Computed values

DFT-PBEsol run on MgCu4P2(001) surface (P42/mnm), 9.3 Å thick film finished: work function = 4.83 eV
DFT (LDA) run on RhPt5, (100) slab, t ≈ 10 Å, outermost Pt atoms replaced with Ir finished: work function = 5.96 eV
DFT-PBEsol run on rocksalt PuSb(001) surface, 9.2 Å thick film finished: work function = 4.01 eV
DFT-PBEsol run on ZrNbGa(100) surface (I4/mmm), 9.6 Å thick film finished: work function = 3.80 eV
HSEsol run on CrNi5Zn4(110) surface (P4/mmm), 5.5 Å thick film (remark: doubtful: the cells may be in different spin or electronic states, so their differences needn't come from the stated change) finished: work function = 4.59 eV
DFT (LDA) run on TaSnPt2Se8 (Pm), isolated sheet, number of layers: 2 finished: work function = 5.26 eV
v2-sregTM run on Mg3Zr2 (R-3m), (0001) surface, 12.9 Å film finished: work function = 4.16 eV
DFT-PBEsol run on La2ScTe2S2 (I4/mmm), (100) surface, 4.8 Å film finished: work function = 3.44 eV
r2SCAN+SOC run on CuIn(100) surface (I4/m), 9.4 Å thick film finished: work function = 4.16 eV
DFT-PBEsol run on RuInO4, (001) slab, thickness ≈ 8 Å, indices referred to the ordered cell, Se substituted for the outermost O finished: work function = 5.28 eV
r2SCAN+SOC run on La5PtZn4(110) surface (P4/mmm), 10.4 Å thick film finished: work function = 2.86 eV
DFT-HSE06 run on Mg3Y3IrZn2 (P-62m), (10-10) surface, 18.5 Å film finished: work function = 2.97 eV